a free-standing (-111) film of 5 cation layers cut from monoclinic (P21/c) HfO2, 1×2 cell, bare
functional: one-shot HSE06 on r2SCAN+rVV10 orbitals and geometries
remark: not checked against measurements
γ_surf (mean of both faces): 1.13 J/m²
ΔE vs. bulk monoclinic (P21/c): 306.5 meV per cation